Computed values

Crystal & Space group & System & Method & Remark & Energy of substitution [eV] \\
\hline
Au$_{3}$Pd$_{4}$Y & Pmma & iron substituting for palladium (site 1 of 2), 1 out of 16 & PBEsol & - & 1.41 \\
L12 PdCu3 & Pm-3m & Cr substituting for Cu, 1 in 24 & r2SCAN & doubtful & 0.39 \\
T′-phase CuLa$_{2}$O$_{4}$ & - & sodium substituting for lanthanum, 1 out of 10 & MACE-MPA-0 (machine-learned potential) & - & 7.63 \\
2H-S$_{2}$W & P6$_{3}$/mmc & tin substituting for tungsten, 1 out of 8 & MACE-MPA-0 (machine-learned potential) & doubtful: it includes the strain energy of another functional's geometry & 4.38 \\
Ca$_{2}$N$_{4}$SrW & Pmn2$_{1}$ & potassium substituting for strontium, 1 out of 4 & r2SCAN & - & 3.45 \\
Y2Pd4InGe3 & C222 & La substituting for Y, 1 in 6 & r2SCAN & - & -0.20 \\
Al$_{3}$GaIn$_{3}$P$_{7}$ & R3m & magnesium substituting for indium (site 1 of 3), 1 out of 9 & optB88-vdW & doubtful: it includes the strain energy of another functional's geometry & -0.23 \\
cubic Cu$_{3}$N & - & arsenic substituting for copper, 1 out of 24 & optB86b-vdW & doubtful: it includes the strain energy of another functional's geometry & 2.08 \\
Bi$_{2}$CaO$_{6}$Zr & R3 & cadmium substituting for bismuth (site 2 of 2), 1 out of 8 & r2SCAN+D3(BJ) & - & 1.47 \\
As$_{2}$BaIn$_{2}$ & P2/m & selenium substituting for arsenic (site 2 of 4), 1 out of 16 & PET-OMAD-S (machine-learned potential) & - & -0.62 \\
As$_{2}$Se$_{3}$ & C2/m & tungsten substituting for arsenic (3-fold site), 1 out of 12 & TPSS & doubtful: it includes the strain energy of another functional's geometry & 1.68 \\
B$_{4}$Co$_{4}$Fe$_{3}$Ni & Amm2 & copper substituting for cobalt (next to 4 B, 2 Co and 9 Fe), 1 out of 12 & HSE06 & - & 1.06 \\
BiInNi$_{2}$ & P$\bar{6}$m2 & antimony substituting for bismuth (site 1 of 2), 1 out of 9 & HSE06 & doubtful: it includes the strain energy of another functional's geometry & -0.69 \\
LaScTiIr2 & I-4m2 & Lu substituting for Sc, 1 in 5 & r2SCAN+SOC & - & 0.38 \\
B1 InP & - & palladium substituting for indium, 1 out of 16 & PBEsol & - & -0.51 \\
Cd$_{2}$MgS$_{7}$Zn$_{4}$ & Cm & chlorine substituting for sulfur (site 6 of 7), 1 out of 14 & HSE06 & - & 1.46 \\
HgPb$_{3}$Sn$_{2}$Te$_{6}$ & P$\bar{1}$ & bismuth substituting for tellurium (next to 3 Pb and 3 Sn), 1 out of 18 & HSE06 & doubtful: it includes the strain energy of another functional's geometry & 1.31 \\
Hf4GeC2Bi & P-6m2 & Si substituting for Ge, 1 in 4 & PET-MAD-S 1.6 (machine-learned potential) & - & 0.21 \\
Cu$_{8}$Mg$_{3}$Sr & P3m1 & manganese substituting for magnesium (next to 12 Cu and 4 Mg), 1 out of 9 & r2SCAN & - & 0.40 \\
BiGeTe$_{3}$ & P$\bar{3}$1m & phosphorus substituting for tellurium, 1 out of 18 & vdW-DF-cx & doubtful: it includes the strain energy of another functional's geometry & 1.08 \\
CoTa$_{2}$ & I4/mcm & lead substituting for cobalt, 1 out of 8 & vdW-DF-cx & doubtful: it includes the strain energy of another functional's geometry & 3.54 \\
C$_{4}$GeSi$_{4}$Sn & Cm & gallium substituting for germanium, 1 out of 5 & r2SCAN+SOC & doubtful: it includes the strain energy of another functional's geometry & -0.26 \\
CMoTi & R3m & tantalum substituting for molybdenum (site 2 of 2), 1 out of 8 & r2SCAN & - & -0.40 \\
BeS$_{3}$Se$_{3}$Zn$_{5}$ & Cm & tellurium substituting for sulfur (site 2 of 3), 1 out of 9 & WC & doubtful: it includes the strain energy of another functional's geometry & 1.09 \\
MgN$_{6}$Ti$_{5}$ & C2/m & tin substituting for titanium (site 1 of 3), 1 out of 15 & PBEsol & - & 6.30 \\
wurtz-stannite Cu$_{2}$MgSe$_{4}$Si & - & germanium substituting for silicon, 1 out of 4 & vdW-DF3-opt1 & - & 0.47 \\
Mo$_{7}$W & R$\bar{3}$m & manganese substituting for molybdenum (site 1 of 3), 1 out of 28 & r2SCAN+rVV10 & - & 0.32 \\
B2 FeSi & - & germanium substituting for iron, 1 out of 16 & r2SCAN & - & 5.46 \\
Hf$_{3}$SSe$_{9}$Zr$_{2}$ & P3m1 & chlorine substituting for selenium (site 1 of 9), 1 out of 36 & HSE06+D3(BJ) & doubtful: it includes the strain energy of another functional's geometry & -0.45 \\
MgSe$_{4}$Zn$_{3}$ & P$\bar{4}$3m & phosphorus substituting for selenium, 1 out of 16 & HSE06 & doubtful: it includes the strain energy of another functional's geometry & 2.92 \\
Ir$_{3}$RuSc$_{4}$ & I4/mmm & niobium substituting for scandium, 1 out of 16 & r2SCAN & doubtful & 0.81 \\
Al$_{5}$Ba$_{4}$ & P6$_{3}$/mmc & cesium substituting for barium (10-fold site), 1 out of 16 & MACE-MPA-0 (machine-learned potential) & - & 0.83 \\